r2SCAN shifted to the HSE06 gap gives orthorhombic CoPS (Pca2_1) a theoretical E_onset − Eg of 0.43 eV, a direct absorption onset at α = 10 μm⁻¹ of 2.66 eV, a direct-transition absorption coefficient α(589 nm) of 0.00 per μm and an ideal solar cell efficiency η (thickness L = 0.5 μm, direct absorption) of 9.1 %. r²SCAN predicts that CaPt3 (R-3m) has a Ca-3d N(EF) per eV per Ca atom of 0.097 and a Pt-5d N(EF) per eV per Pt atom of 0.54.